PdRhSc2 [Fm-3m, no. 225]
functional: r²SCAN
shortest Sc–Pd distance: 2.82 Å
shortest Sc–Rh distance: 2.82 Å

PtRb2FrO4 [Immm, no. 71]
functional: r²SCAN
shortest Pt–O distance: 1.89 Å
shortest Rb–O distance: 2.86 Å
shortest Fr–O distance: 3.22 Å

Sn5RhLa [P4/mmm, no. 123]
functional: r²SCAN
shortest Rh–Sn distance: 2.79 Å
shortest La–Sn distance: 3.33 Å

IrAg2SrCl8 [P2/m, no. 10]
functional: r2SCAN+rVV10
shortest Ir–Cl distance: 2.31 Å
shortest Ag–Cl distance: 2.62 Å
shortest Sr–Cl distance: 2.88 Å

HgAl2TeSe3 [P1]
functional: r2SCAN+rVV10
shortest Al–Se distance: 2.40 Å
shortest Al–Te distance: 2.62 Å
shortest Hg–Se distance: 2.68 Å

ordered Hf0.5Ti0.5Zn [Fm-3m, no. 225]
functional: r²SCAN
shortest Hf–Zn distance: 2.78 Å
shortest Ti–Zn distance: 2.78 Å

Zn2RuSc8 [C2/m, no. 12]
functional: r²SCAN
shortest Sc–Ru distance: 2.66 Å
shortest Sc–Zn distance: 2.67 Å

Zr4RhIr [I422]
functional: r²SCAN
shortest Zr–Ir distance: 2.80 Å
shortest Zr–Rh distance: 2.80 Å

Al3EuCaO7 [P2_1, no. 4]
functional: r²SCAN
shortest Al–O distance: 1.73 Å
shortest Eu–O distance: 2.34 Å
shortest Ca–O distance: 2.37 Å

GaZn2Fe [I4/mmm, no. 139]
functional: r²SCAN
shortest Fe–Ga distance: 2.55 Å
minimum Zn–Zn interatomic distance: 2.55 Å

SnGa4Au3Ca2 [P-4m2, no. 115]
functional: r²SCAN
shortest Au–Ga distance: 2.48 Å
shortest Ga–Sn distance: 2.73 Å
shortest Ca–Au distance: 3.28 Å

YbZn3O4 [Cmmm]
functional: r²SCAN
shortest Zn–O distance: 2.10 Å
shortest Yb–O distance: 2.29 Å

ThCaB8 [Cmmm, no. 65]
functional: r²SCAN
minimum B–B interatomic distance: 1.67 Å
shortest Ca–B distance: 2.75 Å
shortest Th–B distance: 2.78 Å

BaNi2Si [Pmmn]
functional: r²SCAN
shortest Ni–Si distance: 2.34 Å
shortest Ba–Ni distance: 3.10 Å

GaPdNb2 [P4/mmm, no. 123]
functional: r²SCAN
minimum Nb–Nb interatomic distance: 2.72 Å
shortest Pd–Ga distance: 2.72 Å

Li2SrSiTe4 [I-42m]
functional: r2SCAN+rVV10
shortest Si–Te distance: 2.51 Å
shortest Li–Te distance: 2.79 Å
shortest Sr–Te distance: 3.50 Å

RhCo2 [C2/m, no. 12]
functional: r²SCAN
minimum Co–Co interatomic distance: 2.41 Å
shortest Co–Rh distance: 2.58 Å

ZnAg2Mg3Y3 [P-62m, no. 189]
functional: r²SCAN
shortest Mg–Zn distance: 2.77 Å
shortest Mg–Ag distance: 2.97 Å
shortest Y–Ag distance: 3.09 Å

Sc4AsP2Se [P2/m, no. 10]
functional: r²SCAN
shortest Sc–P distance: 2.63 Å
shortest Sc–As distance: 2.73 Å
shortest Sc–Se distance: 2.76 Å

Nb4Ir3Pt [P2/m]
functional: r²SCAN
shortest Nb–Ir distance: 2.77 Å
minimum Nb–Nb interatomic distance: 2.79 Å
shortest Nb–Pt distance: 2.81 Å

InMn4CuSe8 [F-43m, no. 216]
functional: r²SCAN
shortest Cu–Se distance: 2.43 Å
shortest In–Se distance: 2.57 Å
shortest Mn–Se distance: 2.58 Å

Os5Sc2B4 [Pbam, no. 55]
functional: r²SCAN
minimum B–B interatomic distance: 1.93 Å
shortest Os–B distance: 2.18 Å
shortest Sc–Os distance: 2.66 Å

BaAg2SiTeS3 [Cm]
functional: r2SCAN+rVV10
shortest Si–S distance: 2.12 Å
shortest Si–Te distance: 2.51 Å
shortest Ag–S distance: 2.53 Å
shortest Ba–S distance: 3.26 Å

K2MnSO4F3 [Pbcn, no. 60]
functional: r2SCAN+U
shortest S–O distance: 1.46 Å
shortest Mn–F distance: 1.82 Å
shortest K–O distance: 2.69 Å